Calculated properties

Ir [Fm-3m], (111)[11-2] shear with a fixed superimposed hydrostatic pressure of 4 GPa, other stresses relaxed to their hydrostatic values, stress and strain in excess of the hydrostatic preload by RPBE (remark: past the first instability in r2SCAN) -> τ<sub>true</sub> at shear strain γ = 12.2% 17.9 GPa, τ<sub>true</sub> at shear strain γ = 14% 18.5 GPa, τ<sub>true</sub> at shear strain γ = 15.1% 18.6 GPa, τ<sub>true</sub> at shear strain γ = 17.5% 18.1 GPa
wurtzite GaN [P63mc], Cu on Ga's site, charge -1, 1 unpaired electron, no free-carrier scattering, 1e20 defects/cm³ by PBEsol (partly with r2SCAN force constants) + T-matrix and Boltzmann transport (remark: the same calculation in r2SCAN missed its lab check on dopants that give free carriers; the defect's scattering is probably a little low; leaves out scattering by the defect's spin or reorientation; sensitive to a small gap between the defect's levels) -> lattice thermal conductivity perpendicular to the c axis at 300 K 61.5 W/mK, lattice contribution to the thermal conductivity in the c direction at 300 K 64.8 W/mK
Ni/Si-terminated NiSi(111) with adsorbed CH<sub>3</sub>N(CH<sub>3</sub>)CHCH(CH<sub>3</sub>)O by rev-vdW-DF2 (remark: this method missed its lab check) -> E<sub>f</sub> (vs. CH<sub>4</sub>(g), H<sub>2</sub>O(g), NH<sub>3</sub>(g), H<sub>2</sub>(g)) 2.69 eV
amorphous InGaZnO4 of low density (5.24 g/cm³), H atom (of a hydroxyl; nearest O at 0.968 and 2.73 Å; its O has Zn at 1.97 Å (which has 4 O), In at 2.16 Å (3 O), In at 2.55 Å (6 O)) at interstitial H (charge -1; as a hydroxyl; nearest metals Zn at 2.4 Å, In at 2.6 Å, In at 3.0 Å, Ga at 3.2 Å and Ga at 3.2 Å) by LAK on r2SCAN geometries (remark: such values missed their lab check, which had only other elements; a learned potential made the glass; metals trap two of the electrons, and in HSE06 such forms are almost never as stable as charge +1; includes a lasting rearrangement of the glass) -> ²H quadrupole coupling C_Q (eQV_zz/h) 0.296 MHz, electric field gradient asymmetry parameter 0.03
formation of Si(OCH<sub>3</sub>)(OSiH<sub>3</sub>)<sub>3</sub> and H<sub>2</sub>SO<sub>4</sub> from Si(CH<sub>3</sub>)(OSiH<sub>3</sub>)<sub>3</sub> and S(O)<sub>2</sub>(OH)(OOH) in aqueous solution, 1 M undissociated species in pure water, implicit solvent only by r2SCAN-D4/SMD//B3LYP-D4 (remark: checked against only a few measurements) -> Gibbs free energy change for the reaction at 25 °C -333.4 kJ mol⁻¹
F substitutional at the Se site of freestanding single-layer 2H-WSe<sub>2</sub> by dielectric-dependent range-separated hybrid r2SCAN -> upper limit of the stable charge-state range 1 e, stable charge state, min. -1 e
4H-SiC [P63mc], Ag on Si's site, in its lowest form at each charge by r²SCAN (remark: not checked against measurements) -> minimum principal component of the elastic dipole tensor, charge state +1, Fermi level at the valence band maximum (positive for expansion) 8.0 eV, P<sub>2</sub> (principal elastic dipole components ordered P<sub>1</sub> ≤ P<sub>2</sub> ≤ P<sub>3</sub>, positive = expansive), q = +1, E<sub>F</sub> = E<sub>VBM</sub> 11.7 eV, P<sub>max</sub>(q = +1, E<sub>F</sub> = E<sub>VBM</sub>), largest eigenvalue of the elastic dipole tensor (positive = expansion) 15.3 eV
amorphous ternary oxide containing indium and gallium in a mole ratio of 1 to 1, In atom (with a share of the trapped electrons; neighbours O at 2.10, 2.16, 2.21 and 2.26 Å; nearest metal Ga at 2.53 Å; 4.94 Å from the defect) at interstitial H (charge -1; as a hydroxyl; nearest metals Ga at 2.6 Å, In at 2.6 Å, In at 2.6 Å, In at 2.7 Å and In at 3.2 Å) by r²SCAN (remark: not checked against measurements; a learned potential made the glass; it may ionize in a larger cell; metals trap two of the electrons, and in HSE06 such forms are almost never as stable as charge +1; without the cell's charged background, about 0.2 eV higher per unit of positive charge; with the core hole its sign may differ) -> ΔE<sub>B</sub>(In 1s, initial state) with respect to the pristine-film In average -0.11 eV, initial-state In 1s core-level binding energy shift relative to the same atom in the defect-free structure -0.45 eV
S segregated to the coincidence interface between Rh(111) and N-terminated wurtzite AlN(000-1), most stable interstitial site, one solute atom per 0.75 nm², matched at 4:3 surface cells, rotated by 30°, AlN strained by -0.1% and -0.1% by r²SCAN (remark: not checked against measurements; an idealized interface, with no sites tried inside the AlN) -> energy of the segregated solute minus that of the solute on a substitutional site in bulk Rh 0.11 eV
MAX-phase Ti<sub>2</sub>AlN by RPBE + Boltzmann transport (remark: the same calculation in r2SCAN missed its lab check) -> EMFP at 295 K, ∥ a (ρλ product / phonon-limited resistivity) 7.93 nm, electron mean free path in the c direction at 295 K, as the ρλ product over the electron-phonon resistivity 5.74 nm, current-weighted average electronic mean free path in the a direction at 295 K 8.53 nm, current-weighted electron mean free path along the c axis at 295 K 6.52 nm
gas-phase dissociative ionization e⁻ + Ru(CO)3(tBu-dad) → Ru(CO)3⁺ + tBu-dad + 2 e⁻, tBu-dad: 1,4-di-tert-butyl-1,4-diazabutadiene by r2SCAN-D4//ωB97X-D3(BJ) (remark: not checked against measurements) -> 0 K thermochemical threshold energy 10.64 eV
amorphous ternary oxide containing gallium and zinc in a mole ratio of 1 to 1, Ga atom (neighbours O at 1.82, 1.83, 1.84 and 2.10 Å; nearest metal Ga at 2.83 Å; 2.32 Å from the defect) at an O vacancy (charge +1; the missing O was bonded to 3 Ga; nearest metals Ga at 1.9 Å, Ga at 2.3 Å, Zn at 2.8 Å, Ga at 3.0 Å and Zn at 3.4 Å) by r²SCAN (remark: a learned potential made the glass; this form is never the stable one in HSE06) -> local s spin magnetization inside the PAW sphere 0.003 electrons, spin-up minus spin-down p occupancy of the atom's PAW sphere 0.004 electrons, d-orbital spin population in the atom's PAW sphere 0.002 electrons